Calculated properties

NiCr2TiO6 (space group R3), neutral v(O) (site 2 of 2), periodic cell with 40 atoms by r²SCAN (remark: doubtful: the run may have ended in a false, metastable or unconverged electronic or spin state) → mean outward shift of the defect site's first shell of neighbours 0.027 Å, largest shift of a host atom 0.111 Å
Tl6SI4 (space group P4/mnc), neutral v(I), periodic cell with 44 atoms by r²SCAN → mean outward shift of the defect site's first shell of neighbours -0.110 Å, largest shift of a host atom 0.167 Å
Cr2MoVO6 (space group R3), neutral vanadium on the Cr site (site 1 of 2), periodic cell with 40 atoms by GGA-PBEsol → mean outward shift of the defect site's first shell of neighbours 0.021 Å, largest shift of a host atom 0.029 Å
InAl4P4Sb (space group R3m), neutral v(P) (site 4 of 4), periodic cell with 40 atoms by r²SCAN → mean outward shift of the defect site's first shell of neighbours -0.365 Å, largest shift of a host atom 1.288 Å
Nb8V (space group I4/mmm), neutral Nb vacancy (14-fold site), 27-atom cell by r²SCAN → mean outward shift of the defect site's first shell of neighbours -0.021 Å, largest shift of a host atom 0.148 Å
Zn6S3Se2Te (space group Cm), neutral v(S) (site 1 of 3), periodic cell with 36 atoms by HSE → mean outward shift of the defect site's first shell of neighbours -0.109 Å, largest shift of a host atom 0.847 Å
GaAl3PAs3 (space group P3m1), neutral v(Al) (next to 4 As), periodic cell with 32 atoms by r²SCAN → mean outward shift of the defect site's first shell of neighbours -0.043 Å, largest shift of a host atom 0.046 Å
Rh2CuAl8 (space group C2/m), neutral v(Rh), periodic cell with 33 atoms by r²SCAN → mean outward shift of the defect site's first shell of neighbours 0.092 Å, largest shift of a host atom 0.410 Å